DFT results

lanthanum dititanate (La2Ti2O7) (Fd-3m, cubic), in the unit cell of La2Zr2O7; DFT (PBE); electron effective mass 0.98 m0
SnO, sheet, -1.5% uniaxial strain along a shortest lattice vector; r2SCAN meta-GGA; electron effective mass 0.99 m0
Mg3HgO4 (Cm, monoclinic); r2SCAN meta-GGA; electron effective mass 0.33 m0
hafnium(IV) silicate (HfSiO4) (F-43m, cubic); TASK; electron effective mass 0.65 m0
HfZrO4 (Pc), at 4.5 GPa; DFT (PBE); electron effective mass 1.39 m0
Na3LiGe4 (Pnma, orthorhombic); DFT (PBEsol) (remark: doubtful); electron effective mass 0.35 m0
BaBPF10 (P-62m, hexagonal), biaxially strained by +1.5% in the (0001) plane, cell otherwise fixed; DFT (PBE); electron effective mass 0.70 m0
GaAl2BN4 (Cm); DFT (PBEsol); electron effective mass 0.37 m0
SrHfSi3O9 (P-6c2); SCAN; electron effective mass 0.51 m0
ditantalum pentoxide (Ta2O5) (Cmmm, orthorhombic), uniaxial [100] strain of +0.8%; r2SCAN meta-GGA (remark: doubtful); electron effective mass 0.43 m0
Li2TaNbS6 (R3, rhombohedral), biaxially strained by +2% in the (0001) plane, cell otherwise fixed; DFT (PBE); electron effective mass 0.60 m0
orthorhombic sodium chromate(VI); DFT (PBE) (remark: doubtful); electron effective mass 4.34 m0
CuScSSe (Pmm2, orthorhombic); r2SCAN meta-GGA; electron effective mass 1.01 m0
GeSb2STe3, sheet, +3% uniaxial strain in its plane, at right angles to a shortest lattice vector; GLLB-SC; electron effective mass 0.19 m0
ScPbPBr2 (P-6m2, hexagonal), in the unit cell of ScPbPI2; DFT-LDA; electron effective mass 0.35 m0
CdZn3O4 (Amm2), -1% biaxial strain in the (001) plane; DFT (PBE) (remark: doubtful: the gap is so narrow that the bands may be inverted); electron effective mass 0.06 m0
magnesium titanium trioxide (MgTiO3) (I4/mcm, tetragonal); DFT-LDA (remark: doubtful); electron effective mass 0.75 m0
Na3AsSe4 (P-421c, tetragonal); PBE+D3(BJ); electron effective mass 0.45 m0
Hf2ZrSSe5 (P3m1); rev-vdW-DF2 (remark: doubtful: the gap is so narrow that the bands may be inverted); electron effective mass 0.50 m0
Ti2ZrSnO8 (I-4, tetragonal), uniaxial [001] strain of +1.2%; DFT (PBEsol); electron effective mass 1.19 m0
ScInAl2O6 (Cm, monoclinic); DFT (PBEsol); electron effective mass 0.38 m0
aluminum orthoniobate (AlNbO4) (P-4m2, tetragonal); DFT-LDA (remark: doubtful); electron effective mass 0.71 m0
Sc2AlGaN4 (P3m1, trigonal), uniaxial [1-100] strain of -3.6%; DFT (PBEsol); electron effective mass 0.29 m0
Ge3Si3N8 (P-6, hexagonal), under biaxial strain of -2.25% in the (0001) plane; DFT (PBE); electron effective mass 0.40 m0